HfIrGe (Pnma), (100) surface, 6.5 Å film by hybrid DFT (HSE06) (remark: doubtful: it includes the strain energy of another functional's geometry) → surface formation energy 2.05 J/m2
Pd$_{6}$CuAg$_{3}$Sb$_{2}$ (#8) by DFT (r2SCAN) → average DOS within approximately ±0.4 eV of the Fermi level 0.359 states/eV per atom
AuCu$_{2}$InS$_{4}$ (#121) by PBEsol+DMFT → maximum PM-phase persistent d-shell moment 0.023 Bohr magnetons, max. instantaneous d moment 0.420 Bohr magnetons
HfCr$_{3}$Zn$_{2}$N$_{2}$ (#8) by MACE-MPA-0 (machine-learned potential) → heat of formation -0.38 eV/atom